First-principles data

| crystal | space group | theory | DOS within ~0.4 eV of EF [states/eV per atom] |
|---|---|---|---|
| orthorhombic AsMgRu | No. 62 | rev-vdW-DF2 | 0.446 |